Simulation summary

When Mg on Al's site next to Si on Al's site in θ-Al2O3 (C2/m) (charge +1, spin 1/2, on the Al site with 4 O at a mean 1.77 Å and the Al site with 6 O at a mean 1.93 Å, about C1 symmetry, nucleus: Al with 4 O at 1.73 to 1.83 Å, 1.83 Å from the atom with the most spin) is calculated with DD-PBE0 on HSE06 geometries (remark: HSE06, which gave the structure, may spread the hole too far; the isotropic part lacks core polarization), the a_iso(²⁷Al) is -23.6 MHz and the ²⁷Al anisotropic hyperfine constant b (A∥ = a + 2b) is 1.40 MHz.

We ran DD-PBE0 on HSE06 geometries on the complex formed by interstitial N and interstitial N in aluminum nitride (charge +1, spin 1/2, about C1 symmetry, nucleus: Al with 4 N at 1.87 to 1.88 Å, 2.76 Å from the atom with the most spin) (remark: the isotropic part lacks core polarization) and found that its a_iso(²⁷Al) is 29.0 MHz and its ²⁷Al anisotropic hyperfine constant b (A∥ = a + 2b) is 2.77 MHz.